DFT results

RPBE predicts that the (111) RhPtP surface (space group F-43m, no. 216) has an E_ad of H using RPBE of 0.00 eV, an E_ad of S using RPBE of 0.18 eV and a DFT-RPBE ΔΔE_ads(H − S) of -0.19 eV. RPBE gives the (001) NiCu2Au5 surface (space group P4/mmm, no. 123) an E_ad of H using RPBE of 0.25 eV, an E_ad of S using RPBE of -0.04 eV and a DFT-RPBE ΔΔE_ads(H − S) of 0.29 eV. RPBE predicts that the (0001) Pd3Au3Zn2Ga2Al2 surface (space group P-3m1, no. 164) (slab: large) has an E_ad of H using RPBE of 0.23 eV, a RPBE-calculated adsorption energy E_ads for CO of -0.30 eV and a DFT-RPBE adsorption energy of atomic hydrogen minus that of CO of 0.53 eV. RPBE gives the (11-20) Ru3IrZnGa3 surface (space group R-3m, no. 166) an E_ad of H using RPBE of -0.47 eV, a RPBE-calculated adsorption energy E_ads for OH of 0.18 eV and a DFT-RPBE adsorption energy of atomic hydrogen minus that of OH of -0.65 eV. RPBE gives the (001) NbCuAu7In surface (space group Cm, no. 8) an E_ad of H using RPBE of 0.05 eV. RPBE gives the (110) Ca6HfS8 surface (space group Fm-3m, no. 225) an E_ad of H using RPBE of 1.32 eV. RPBE predicts that the (100) Zn17Ti15N32 surface (space group P1, no. 1) (slab: large) has an E_ad of H using RPBE of -2.20 eV, an E_ad of Cl using RPBE of -0.99 eV and a DFT-RPBE ΔΔE_ads(H − Cl) of -1.21 eV. RPBE predicts that the (0001) Hf35TlSn3GeC28Sb10 surface (space group P3, no. 143) (remark: relaxed again to a c axis 11% longer than its try's) has an E_ad of H using RPBE of -0.04 eV, a RPBE-calculated adsorption energy E_ads for OH of 0.19 eV and a DFT-RPBE adsorption energy of atomic hydrogen minus that of OH of -0.23 eV.